First-principles data

Crystal	Symmetry	Functional	Result
intermetallic Co2Ir3Al5	C2/m	r²SCAN	density 10.87 g cm⁻³; average nearest-neighbor distance 2.502 angstrom; cell parameter a 12.47 angstrom; cell length b 4.148 angstrom; lattice parameter c 5.099 angstrom; angle β between the conventional lattice vectors a and c 106.1 °
PbSr2Ba2GeS8	Pm	r²SCAN	density 4.152 g cm⁻³; average nearest-neighbor distance 2.552 angstrom; cell parameter a 6.987 angstrom; cell length b 6.911 angstrom; lattice parameter c 8.581 angstrom; angle β between the conventional lattice vectors a and c 107.8 °
Nb4Co3IrPb4	P-43m	HSE06	density 11.72 g cm⁻³; average nearest-neighbor distance 2.605 angstrom; cell parameter a 6.058 angstrom; average nearest-neighbor distance around Ir (CN = 8) 2.675 angstrom; average nearest-neighbor distance around Co (CN = 8) 2.606 angstrom
Hg3Cd3Mg2Se2Te6	P1	r²SCAN	density 5.938 g cm⁻³; average nearest-neighbor distance 2.736 angstrom; cell parameter a 8.729 angstrom; cell length b 8.730 angstrom; lattice parameter c 9.084 angstrom; average nearest-neighbor distance around Cd (CN = 4) 2.790 angstrom
Zr4N3O	Cmmm	r²SCAN	density 7.253 g cm⁻³; average nearest-neighbor distance 2.258 angstrom; cell parameter a 6.482 angstrom; cell length b 9.181 angstrom; lattice parameter c 3.254 angstrom; average nearest-neighbor distance around N (CN = 6) 2.273 angstrom
Pt2Pd10AsP	I4/mmm	r²SCAN	density 12.02 g cm⁻³; average nearest-neighbor distance 2.520 angstrom; cell parameter a 5.567 angstrom; lattice parameter c 13.90 angstrom; average nearest-neighbor distance around As (CN = 8) 2.467 angstrom; average nearest-neighbor distance around P (CN = 8) 2.409 angstrom
intermetallic Au6ZnCu	P4/mmm	r²SCAN	density 16.58 g cm⁻³; average nearest-neighbor distance 2.836 angstrom; average nearest-neighbor distance around Cu (CN = 12) 2.848 angstrom; average nearest-neighbor distance around Zn (CN = 12) 2.857 angstrom
TaNbVGe2	Pmc21	r²SCAN	density 9.892 g cm⁻³; average nearest-neighbor distance 2.569 angstrom; cell parameter a 3.428 angstrom; cell length b 6.707 angstrom; lattice parameter c 6.865 angstrom; average nearest-neighbor distance around Nb (CN = 6) 2.679 angstrom